- TcFe8 (Fmmm, #69), (119) surface: DFT-r2SCAN work function 4.87 eV
- PuSi (Pnma, #62), (210) surface: DFT-r2SCAN work function 3.50 eV
- L12 TiRh3, (111) surface: DFT-r2SCAN work function 4.64 eV
- Bi6SbO12 (R-3, #148), (11-20) surface: DFT-r2SCAN work function 4.03 eV
- WNi2 (Immm, #71), (015) surface, no spin: DFT-r2SCAN work function 5.06 eV
- Sc2SnP (R-3m, #166), (10-14) surface: DFT-r2SCAN work function 3.65 eV
- Rh6CuGa5 (Cmmm), (110) surface: DFT-r2SCAN work function 4.44 eV
- ZrTi2 (P6/mmm, #191), (20-21) surface: DFT-r2SCAN work function 3.20 eV